Sc6Sb2As3Te (C2/m)
functional: r2SCAN meta-GGA
reflectance (λ = 450 nm): 42 %
reflectance (λ = 550 nm): 38 %
reflectance (λ = 633 nm): 39 %
reflectance (λ = 650 nm): 40 %

C4H14N2O10Te2V2 (P21/c)
functional: r2SCAN+U+rVV10
E_hull: 175 meV/atom
density ρ: 3.09 g/cc
formation energy E_f calculated with spin–orbit coupling (SOC): -0.902 eV per atom

calcium nickel ruthenium phosphide (Ca2Ni3RuP4) (P-4m2)
functional: r2SCAN meta-GGA
average Bader volume per Ca atom: 12.0 Å³
average Bader volume per Ni atom: 12.3 Å³
average Bader volume per Ru atom: 17.1 Å³
average Bader volume per P atom: 17.1 Å³

Pd-Au compound Pd8Au (I4/mmm)
functional: r2SCAN meta-GGA
interband ε2 at 0.5 eV: 68
interband ε2 at 0.75 eV: 51
interband ε2 at 1 eV: 41
interband ε2 at 1.25 eV: 33
interband ε2 at 1.5 eV: 27
interband ε2 at 2 eV: 18

RaZnOS (Cmcm)
functional: r2SCAN+SOC
hole-band spin splitting: 0.00 meV
linear-in-k valence-band spin-splitting parameter: 0.00 eV Å
magnitude of the conduction-band spin splitting: 0.00 meV
conduction-band spin-splitting constant α: 0.00 eV Å

Ca-Au-Sn compound CaAu4Sn12 (Im-3)
functional: r2SCAN meta-GGA
enthalpy of formation: -0.2 eV per atom

Sn(NH2)2F2 (C2/m)
functional: r2SCAN+SOC
hole-band spin splitting: 0.00 meV
linear-in-k valence-band spin-splitting parameter: 0.00 eV Å
magnitude of the conduction-band spin splitting: 0.00 meV
conduction-band spin-splitting constant α: 0.00 eV Å

Rb2CeW3O12 (R-3m)
functional: r2SCAN meta-GGA
electron DOS effective mass: 22 m_e
effective conduction band density of states (300 K): 2.6e+21 cm⁻³
energy separation between the two lowest conduction bands: 0.00 eV
hole eff. mass: 2.8 m_e
density of states effective mass of holes: 4.2 m_e
valence-band effective DOS at 300 K: 2.1e+20 cm⁻³

Rb2LiIrCl6 (P-3m1)
functional: r2SCAN+rVV10
E_hull: 0.0 meV/atom
energy of cohesion: 3.59 eV per atom
density ρ: 3.95 g/cc
formation energy E_f calculated with spin–orbit coupling (SOC): -1.715 eV per atom

K2MnP2S6 (P21/c)
functional: r2SCAN+rVV10 shifted to the HSE06 gap
direct-transition absorption onset at α = 1 × 10⁴ cm⁻¹: 3.59 eV
calculated E_onset − Eg: 0.16 eV
direct-transition absorption onset at α = 10 × 10⁴ cm⁻¹: 4.72 eV
α at 589 nm (direct transitions only): 0.00 per μm
ideal solar conversion efficiency of a 0.5 micron thick PV cell without phonon-assisted absorption: 0.9 %

rubidium manganese uranium selenide (RbMnUSe3) (Cmcm)
functional: r2SCAN+rVV10
electric field gradient (EFG) Vzz at rubidium nuclei: 1.28 ×10²¹ V/m²
rubidium electric field gradient (EFG) asymmetry parameter: 0.61
modulus of the rubidium nuclear quadrupole coupling e²Qq/h: 4.15 MHz
highest Rb NQR frequency: 2.20 MHz
electric field gradient (EFG) Vzz at manganese nuclei: -4.24 ×10²¹ V/m²
manganese electric field gradient (EFG) asymmetry parameter: 0.07

CaV(AsO4)2 (C2/m)
functional: r2SCAN+U
E_hull: 42 meV/atom
density ρ: 3.99 g/cc

potassium scandium plutonium sulfide (K4ScPu3S8) (R-3m)
functional: r2SCAN+rVV10
electric field gradient (EFG) Vzz at scandium nuclei: 0.39 ×10²¹ V/m²
scandium electric field gradient (EFG) asymmetry parameter: 0.00
modulus of the scandium nuclear quadrupole coupling e²Qq/h: 2.06 MHz
highest Sc NQR frequency: 0.441 MHz

Pu-Os compound PuOs2 (Fd-3m)
functional: r2SCAN meta-GGA
unscreened Drude plasma frequency ħω_p: 2.94 eV
lowest volume plasmon energy Ep: 16.01 eV
−Re(ε)/Im(ε) at a wavelength of 633 nm: 0.41
percentage of solar radiation absorbed by an opaque slab: 34 %
T_vis of a 10 nm film: 13 %
absorptive part ε2 of the interband dielectric function averaged from 800 to 2500 nm: 66

Rb4PdO4 (C2/m)
functional: r2SCAN meta-GGA
enthalpy of formation: -1.1 eV per atom

yttrium iridium germanide (Y4Ir3Ge) (Pmm2)
functional: r2SCAN meta-GGA
K0: 105 GPa

Au-In-Ga compound Au4In2Ga (Cmcm)
functional: r2SCAN meta-GGA
interband ε2 at 3 eV: 6.2
interband ε2 at 5 eV: 3.7

CsHSi2O5 (Pnma)
functional: r2SCAN shifted to the HSE06 gap
refractive index extrapolated to infinite wavelength: 1.53
ε∞: 2.34
refractive index at a wavelength of 589 nm: 1.54
Δn (long-wavelength limit): 0.027
birefringence Δn at 589 nm: 0.028
Abbe number: 77

Ti2PdCu2 (P4/nmm)
functional: r2SCAN meta-GGA
ratio of absorption cross-section to particle volume for a small sphere suspended in water at wavelengths of 400 to 700 nm: 13 μm²/μm³
ratio of absorption cross-section to particle volume for a small sphere suspended in water at wavelengths of 700 to 1350 nm: 4.9 μm²/μm³

Ba2Cu2Te2S (C2/m)
functional: r2SCAN+rVV10 shifted to the HSE06 gap
refractive index (589 nm, nearly ⊥ bc plane): 2.98
refractive index at 589 nm for light polarized along b: 3.12
refractive index (589 nm, 4° from c): 3.25

YCuOTe (P4/nmm)
functional: r2SCAN meta-GGA
average Bader volume per Y atom: 13.9 Å³
average Bader volume per Cu atom: 14.1 Å³
average Bader volume per O atom: 13.3 Å³
average Bader volume per Te atom: 33.1 Å³

Sc2HfRh9 (P4/mmm)
functional: r2SCAN meta-GGA
real relative permittivity (n² − k²) at 633 nm: -20
imaginary part of the relative permittivity at 633 nm: 23

CdGaSbS (R3m)
functional: r2SCAN+rVV10
shear modulus G: 25.9 GPa
E: 67.6 GPa
lateral contraction ratio ν: 0.31
density ρ: 5.21 g/cc
incompressibility K: 57.9 GPa
universal elastic anisotropy (AU): 0.86

Y-Sc-Cu compound YSc2Cu (Pnma)
functional: r2SCAN meta-GGA
average Y Bader charge: 1.17 e
average Sc Bader charge: 0.71 e
average Cu Bader charge: -2.58 e